At the r2SCAN with HSE06 band edges level, $\mathrm{Ru_{Ti}}$ in rutile (TiO$_{2}$) (remark: less sure for a partly filled d or f shell; the host's gap is unsure) shows a (1−/2−) charge transition level above the VBM of 2.47 eV and a (1−/2−) charge transition level below the CBM of 0.91 eV.

According to r2SCAN+rVV10, W on B's site in free-standing monolayer h-BN (remark: such values missed their lab check) has a (2+/1+) charge transition level above the VBM of -1.51 eV, an ε(+2/+1) vs. vacuum of -7.55 eV, a (1+/0) charge transition level above the VBM of 0.95 eV, an ε(+1/0) vs. vacuum of -5.09 eV, an acceptor ionization energy (0/1−) of 4.57 eV and an ε(0/-1) vs. vacuum of -1.47 eV.

According to HSE06 hybrid DFT, $\mathrm{N_{i}}$ in 3C-SiC (most favourable atomic arrangement for each defect charge) (remark: the spin is unsure; not checked against measurements) has a (2+/1+) charge transition level above the VBM of 0.37 eV, a d(E$_{T}$ − E$_{V}$)/dp, +2/+1 level of 1 meV/GPa and a shift per unit pressure of the (+2/+1) trap depth measured from the conduction band edge, E$_{C}$ − E$_{T}$ of -4 meV/GPa.

According to HISS, $\mathrm{Nb_{Si}}$ in beta-Si$_{3}$N$_{4}$ [P6$_{3}$/m, #176] (M$_{tot}$ = 0 μ_B at q = -3, M$_{tot}$ = 1 μ_B at q = -4, metastable state at q = -3) (remark: one charge is never the lowest (negative U); an unsure charge correction; this method missed its lab check) has a (3−/4−) charge transition level above the VBM of 5.45 eV and a (3−/4−) charge transition level below the CBM of 1.18 eV.

At the HSE06 hybrid DFT level, $\mathrm{Cu_{Ge}}$ in Ge (remark: an unsure finite-size correction; spin-orbit coupling matters here, and is left out; less sure for a partly filled d or f shell; a charge may not be stable; this method missed its lab check) shows a (2−/3−) charge transition level above the VBM of 0.73 eV and a (2−/3−) charge transition level below the CBM of 0.03 eV.

At the r2SCAN meta-GGA level, $\mathrm{As_{O}}$ in α-quartz SiO$_{2}$ (spin-polarized, total moment 0 μB at charge state +3 and 1 μB at charge state +2) (remark: it has rearranged away from the named sites; an unsure charge correction; a lower state was found; this method missed its lab check) shows a (3+/2+) charge transition level above the VBM of 0.33 eV and a (3+/2+) charge transition level below the CBM of 6.28 eV.

According to HSE06 hybrid DFT, $\mathrm{Co_{i}}$ in 2H-WSe$_{2}$ [P6$_{3}$/mmc, #194] (remark: a lower state may be missing; less sure for a partly filled d or f shell; this method missed its lab check) has a (1+/0) charge transition level above the VBM of 1.20 eV and a donor ionization energy (1+/0) of 0.31 eV.

According to G0W0 from r2SCAN + r2SCAN relaxation energies, $\mathrm{Bi_{P}}$ in cubic GaAl$_{3}$P$_{4}$ [P$\bar{4}$3m, #215] (alloy with an ordered atomic arrangement) (remark: spin-orbit coupling matters here, and is left out; not converged with the cell's size; not checked against measurements) has a (1+/0) charge transition level above the VBM of 0.24 eV.

According to DD-RSH-CAM, $\mathrm{Nb_{Al}}$ in AlAs (remark: less sure for a partly filled d or f shell; a charge may not be stable) has a (2+/1+) charge transition level above the VBM of 0.16 eV and a (2+/1+) charge transition level below the CBM of 2.07 eV.

At the DD-r2SCAN level, the ($\mathrm{Ga_{Si}}$ + $\mathrm{B_{Si}}$) complex in Si (most favourable atomic arrangement for each defect charge) (remark: the pair may not be bound) shows a (1−/2−) charge transition level above the VBM of 0.44 eV, a d(E$_{T}$ − E$_{V}$)/dp, -1/-2 level of -9 meV/GPa and a shift per unit pressure of the (-1/-2) trap depth measured from the conduction band edge, E$_{C}$ − E$_{T}$ of -8 meV/GPa.

According to DD-r2SCAN, $\mathrm{F_{i}}$ in GaN (spin-polarized, total moment 0 μB at charge state +1 and 1 μB at charge state 0) (remark: one charge is never the lowest (negative U)) has a (1+/0) charge transition level above the VBM of 0.77 eV and a donor ionization energy (1+/0) of 2.92 eV.

At the HSE06 hybrid DFT level, P on O's site in InGaZnO4 [P2/m] (with its cations ordered, on the O site with 3 In + 1 Zn neighbours at a mean 2.12 Å, net spin 1 μB at charge +6 and 0 μB at charge +5) (remark: it has rearranged away from the named sites; one charge is never the lowest (negative U); an unsure charge correction) shows a (6+/5+) charge transition level above the VBM of 0.34 eV and a (6+/5+) charge transition level below the CBM of 2.68 eV.

According to r2SCAN meta-GGA, the ($\mathrm{H_{i}}$ + $\mathrm{V_{Hf}}$) complex in monoclinic HfZrO$_{4}$ [Pc, #7] (ordered alloy, lowest-energy configuration for each charge state) (remark: not checked against measurements) has a (1−/3−) charge transition level above the VBM of 0.80 eV, a d(E$_{T}$ − E$_{V}$)/dp, -1/-3 level of 6 meV/GPa and a shift per unit pressure of the (-1/-3) trap depth measured from the conduction band edge, E$_{C}$ − E$_{T}$ of 7 meV/GPa.

At the r2SCAN+rVV10 level, a single Fe atom adsorbed on a suspended 2H-WS$_{2}$ monolayer (remark: such values missed their lab check) shows a (1+/0) charge transition level above the VBM of 1.01 eV, a donor ionization energy (1+/0) of 0.96 eV and an ε(+1/0) vs. vacuum of -4.94 eV.

At the r2SCAN with HSE06 band edges + a hydrogenic model with r2SCAN's band mass level, Se on As's site in CuAu-ordered GaAlAs2 [P-4m2] (an ordered alloy) (remark: this method missed its lab check) shows a (1+/0) charge transition level above the VBM of 1.83 eV and a donor ionization energy (1+/0) of 0.02 eV.

According to DD-RSH-CAM, Co on B's site in zinc-blende BP [F-43m] (remark: less sure for a partly filled d or f shell; this method missed its lab check) has a (1+/0) charge transition level above the VBM of 0.46 eV, a donor ionization energy (1+/0) of 1.49 eV, an acceptor ionization energy (0/1−) of 0.92 eV and a (0/1−) charge transition level below the CBM of 1.04 eV.